Simulation summary

## CrO3 in Ama2, F substituting for O (site 3 of 3), 1 in 24
r2SCAN+rVV10 results
cell spin magnetic moment: 1 μ_B
largest atomic spin magnetic moment: 0.360 μ_B

## zinc-blende boron phosphide in #216, germanium substitutional on phosphorus, sublattice concentration 1/27
DFT-PBEsol results
remark: doubtful: the moment doesn't fit the electron count, so bands are partly filled on this k-mesh
cell spin magnetic moment: 0.725 μ_B
largest atomic spin magnetic moment: 0.059 μ_B

## phosgenite-type Pb2CO3Br2, tellurium substitutional on bromine (13-fold site), sublattice concentration 1/8
DFT (LDA) results
remark: doubtful: the moment doesn't fit the electron count, so bands are partly filled on this k-mesh
cell spin magnetic moment: 0.753 μ_B
largest atomic spin magnetic moment: 0.214 μ_B

## Hf3TiS4Se4 in #156, neutral selenium vacancy (site 1 of 4), simulation box of 48 atoms
DFT-PBEsol results
remark: doubtful: the moment doesn't fit the electron count, so bands are partly filled on this k-mesh
cell spin magnetic moment: 1.233 μ_B
largest atomic spin magnetic moment: 0.181 μ_B

## Ba4Ti2PtO10 in Cmce, K substituting for Ba (9-fold site), 1 in 8
AM05 results
remark: doubtful: the moment doesn't fit the electron count, so bands are partly filled on this k-mesh
cell spin magnetic moment: 0.642 μ_B
largest atomic spin magnetic moment: 0.212 μ_B

## SrB6 (strontium hexaboride) in #221, neutral boron vacancy, simulation box of 56 atoms
DFT-PBEsol results
remark: doubtful: the cell isn't fully relaxed
cell spin magnetic moment: 0.113 μ_B
largest atomic spin magnetic moment: 0.035 μ_B

## Mg2ZnO3 in #139, nitrogen substitutional on oxygen (next to 2 Mg and 4 Zn), 16.7% N-doped, under +0.75% (001) epitaxial strain
DFT-PBE results
remark: doubtful
cell spin magnetic moment: 0.001 μ_B
largest atomic spin magnetic moment: 0.000 μ_B

## Si3Ge3N8 in #9, carbon substitutional on nitrogen (site 4 of 8), sublattice concentration 1/16
DFT-PBEsol results
remark: doubtful
cell spin magnetic moment: 0.500 μ_B
largest atomic spin magnetic moment: 0.193 μ_B

## InGa2Al2N5 in #8, neutral nitrogen vacancy (next to 3 Ga and 1 In), simulation box of 30 atoms
DFT (LDA) results
remark: doubtful
cell spin magnetic moment: 0.933 μ_B

## NaLaScNbO6 in #12, calcium substitutional on lanthanum, sublattice concentration 1/4
DFT-PBEsol results
cell spin magnetic moment: 1 μ_B
largest atomic spin magnetic moment: 0.083 μ_B

## Cs2LiGaH4F2 in C2/m, Ti substituting for Ga, 1 in 4
DFT-PBE results
cell spin magnetic moment: 1 μ_B
largest atomic spin magnetic moment: 0.687 μ_B

## FePCl in #31, sulfur substitutional on chlorine, S doping level: 25%
RPBE results
cell spin magnetic moment: 1 μ_B
largest atomic spin magnetic moment: 0.587 μ_B

## SrMg2N2 in #164, antimony substitutional on magnesium, Sb doping level: 12.5%
DFT-HSE06 results
remark: doubtful
cell spin magnetic moment: 0.250 μ_B
largest atomic spin magnetic moment: 0.064 μ_B

## Cu2SO4 in Fddd, neutral S-on-Cu antisite, 28-atom cell
rVV10 results
cell spin magnetic moment: 1 μ_B
largest atomic spin magnetic moment: 0.326 μ_B

## Al2PAs in #160, neutral aluminum vacancy (next to 1 As and 3 P), simulation box of 28 atoms
PBE+D3(BJ) results
remark: doubtful: the moment doesn't fit the electron count, so bands are partly filled on this k-mesh
cell spin magnetic moment: 2.861 μ_B
largest atomic spin magnetic moment: 0.276 μ_B

## rutile magnesium fluoride, sulfur substitutional on fluorine, sublattice concentration 1/16
DFT (LDA) results
cell spin magnetic moment: 1 μ_B
largest atomic spin magnetic moment: 0.456 μ_B

## Al3B2P5 in #8, sulfur substitutional on phosphorus (next to 1 Al and 3 B), sublattice concentration 1/15
DFT-PBEsol results
remark: doubtful: the moment doesn't fit the electron count, so bands are partly filled on this k-mesh
cell spin magnetic moment: 0.666 μ_B
largest atomic spin magnetic moment: 0.065 μ_B

## 2H delafossite copper aluminum oxide, neutral antisite copper on the aluminum sublattice, simulation box of 32 atoms
DFT-PBEsol results
remark: doubtful: the moment doesn't fit the electron count, so bands are partly filled on this k-mesh
cell spin magnetic moment: 0.560 μ_B
largest atomic spin magnetic moment: 0.296 μ_B

## NaLiTa2O6 in #146, hafnium substitutional on tantalum (site 2 of 2), sublattice concentration 1/8
DFT-PBEsol results
remark: doubtful
cell spin magnetic moment: 1 μ_B

## GeP, Si substituting for P (site 1 of 3) in a sheet, 1 in 18
r2SCAN+D3(BJ) results
cell spin magnetic moment: 1 μ_B
largest atomic spin magnetic moment: 0.224 μ_B

## alpha-Bi2SeO5, neutral bismuth vacancy (site 2 of 3), simulation box of 32 atoms
rVV10 results
cell spin magnetic moment: 1 μ_B
largest atomic spin magnetic moment: 0.527 μ_B

## WMoO6 in #4, tantalum substitutional on tungsten, sublattice concentration 1/4
DFT-PBE results
remark: doubtful
cell spin magnetic moment: 0.000 μ_B
largest atomic spin magnetic moment: 0.000 μ_B

## Sn3S5Se in #156, arsenic substitutional on sulfur (site 2 of 5), sublattice concentration 1/20
PBE+D3(BJ) results
cell spin magnetic moment: 1 μ_B
largest atomic spin magnetic moment: 0.226 μ_B

## In5AlN6 in #146, neutral indium vacancy (site 1 of 3), simulation box of 24 atoms
DFT-PBE results
cell spin magnetic moment: 3 μ_B
largest atomic spin magnetic moment: 0.790 μ_B